Compound; Space group; Functional; Result
LuAuSTe; R-3m; r2SCAN+D3(BJ); average volume per atom 25.7 Å3/atom
Rb2ZnH4; I4/mmm; PBEsol; "C33 28.20 GPa; C44 8.83 GPa; Poisson's ratio (Voigt–Reuss–Hill average) 0.218; isotropic aggregate V_P 3.248 km/s; v_t (polycrystal) 1.950 km/s; Debye temperature (elastic) 256.9 K"